| Crystal | Symmetry | System | expt. | Method | Remark | CBM effective mass [m0] |
|---|---|---|---|---|---|---|
| IrPTe | P2₁/c, No. 14 | - | - | HSE06 hybrid DFT | - | 0.76 |
| MgBeCd₂Te₄ | Cm, No. 8 | - | - | r2SCAN+rVV10 | - | 0.14 |
| Ge2O3 | R-3 | - | - | r2SCAN+rVV10 | - | 1.15 |
| InSiTe3 | - | sheet | - | HSE06 hybrid DFT | - | 0.34 |
| KNaRu₂O₆ | C2/c, No. 15 | - | - | HISS | not the ground state; doubtful | 3.97 |
| Ag₂HgSiSTe₃ | Cm, No. 8 | - | - | DFT (PBEsol) | - | 0.09 |
| Mg₂Ga₂S₂Se₃ | P3̄m1, No. 164 | - | - | DFT-LDA | - | 0.13 |
| KLuO₂ | P6₃/mmc, No. 194 | - | - | r2SCAN meta-GGA | - | 0.42 |
| AgInSe₂O₈ | C2/m, No. 12 | - | - | GAM | - | 0.42 |
| PbZnSe₂ | P6₃mc, No. 186 | - | - | r2SCAN+rVV10 | - | 0.27 |
| Cs₂SeF₄Cl₂ | I4/m, No. 87 | - | - | MGGAC | doubtful | 2.40 |
| Sc₂InGa₂N₅ | C2/m, No. 12 | - | - | DFT-LDA | doubtful | 0.52 |
| BaPbCu4O4 | I-4m2 | - | - | SG4 | - | 0.88 |
| Na₂CdSiSe₄ | I4̄2m, No. 121 | - | - | DFT (PBEsol) | - | 0.19 |
| Pb₇S₅Se₂ | P1̄, No. 2 | - | - | SG4 | doubtful: the gap is so narrow that the bands may be inverted | 0.13 |
| Al₆P₅Sb | C2, No. 5 | - | - | DFT (PBEsol) | - | 0.29 |
| CaZn₃Ta₄N₄O₈ | P4̄2m, No. 111 | - | - | mBJ | doubtful | 0.45 |
| Bi2SSeI2 | Pm | sheet, 2 layers | - | HSE06+D3 | - | 0.25 |
| γ-H₄NI | - | 2D sheet, 2 monolayers | - | r2SCAN+D3(BJ) | - | 0.39 |
| ZnAs₂ | Pna2₁, No. 33 | - | ZnAs2 (monoclinic, P21/c): electron mass 0.35 m_e | mBJ | - | 0.51 |
| Cs2YbBr4 | I4/mmm | - | - | mTASK | - | 0.59 |
| Cu₄Hg₂Si₂Te₅S₃ | P1, No. 1 | - | - | r2SCAN meta-GGA | - | 0.16 |
| 9R-BaGeO₃ | R3̄m, No. 166 | - | - | SCAN+rVV10 | - | 0.34 |
| Cd₄ZnSe₂S₂Te | C2, No. 5 | - | - | DFT (PBEsol) | - | 0.07 |